Computed values

Calculations on a Pbcn HfO2 (100) slab in vacuum (6 cation layers) (hkl for a 4.9 × 5.7 × 5.2 Å cell, adsorbate-free, in-plane cell optimized, areas quoted as cleaved) with HSE06 on r2SCAN+rVV10 geometries (remark: not checked against measurements) yield a surface energy (mean of both faces) of 1.9 J/m2, an energy relative to the bulk monoclinic (P21/c) phase of 638.0 meV per cation, an energy of the crystal that it was cut from relative to the bulk monoclinic (P21/c) phase of 65.5 meV per cation and a magnitude of the difference between its faces' vacuum levels of 0.00 eV.